DFT results

The etch reaction LaF3(s) + 2 Hacac(g) → LaF(acac)2(g) + 2 HF(g) of bulk LaF3 crystal [P-3c1] was studied in r²SCAN+rVV10, where its total reaction energy per atom removed equals 3.96 eV.
Pt(111) with adsorbed CN was studied in RPBE//rev-vdW-DF2 (remark: the same calculation in rev-vdW-DF2 missed its lab check), where its formation energy w.r.t. CH4(g) + NH3(g) + H2(g) equals 3.27 eV.
A Zn atom (bonded to 4 O and 1 H; to 5 O without the defect; 1.92 Å from the defect) at interstitial H (charge -1; as H on metal; nearest metals In at 1.9 Å, Zn at 1.9 Å, Zn at 2.5 Å, In at 3.2 Å and In at 3.3 Å) in a-InGaZnO4 cooled at a rate of 3 × 10¹² K/s was studied in r²SCAN (remark: such values missed their lab check; a learned potential made the glass; usually not the lowest form at this charge; includes a lasting rearrangement of the glass; the sign means little, as η is near 1), where its nuclear quadrupole coupling constant C_Q of ⁶⁷Zn equals 16.6 MHz and its quadrupolar asymmetry equals 0.96.
Within r²SCAN on r²SCAN+rVV10 geometries, a t-ZrO2 (110) slab in vacuum (P42/nmc, 6 cation layers) (indexed on a 3.6 × 3.6 × 5.2 Å cell, in-plane lattice relaxed, with areas as cut, bare) (remark: not checked against measurements) is found to have a surface energy per unit area (mean of both faces) of 1.8 J/m², an E_rel (reference: bulk monoclinic P21/c) of 577.7 meV per cation, a parent-crystal ΔE vs. bulk monoclinic (P21/c) of 79.8 meV per cation and an unsigned vacuum potential jump ΔV_vac between opposite faces of 0.01 eV.